Simulation summary

1. LaCoMnO6 (P312): DFT (r2SCAN) E_hull (compound itself excluded from the hull) 24 meV/atom